Computed values

| Formula | Case | Functional | Bond length N-Ga (the shortest at the defect, 64-site cell, one k-point) [Å] | Mean distance from O to 3 Ga neighbours (for the defect's O, 64-site cell, one k-point) [Å] |
|---|---|---|---|---|
| cubic gallium monophosphide | O-on-P substitution complexed with a N-on-P substitution, defect charge +1, Cs point symmetry | HSE06 at r2SCAN's lattice | 1.951 | 2.009 |